Simulation summary

compound  symmetry  method  density of states within about 0.2 eV of the Fermi level [states/eV per atom]
Pt$_{4}$CaSrSb$_{4}$  P4mm  rSCAN  0.482